Calculations on Pd3Pt5 in I4/mmm with DFT-LDA (remark: doubtful: it includes the strain energy of another functional's geometry) yield an energy of mixing from Pt and Pd in the Fm-3m structure of -33.81 meV/atom.